ordered Mg0.125Zn0.875O (P3m1, no. 156), Au_Zn defect; r²SCAN, against HSE06's band edges; defect's donor level, below the conduction-band bottom: 1.94 eV; defect's acceptor level, above the valence-band top: 1.78 eV; defect's deepest level, from the nearer band edge: 1.04 eV